| compound | symmetry | method | volume [Å³/atom] |
|---|---|---|---|
| SrCaGe2TeS3 | Pm | r²SCAN | 26 |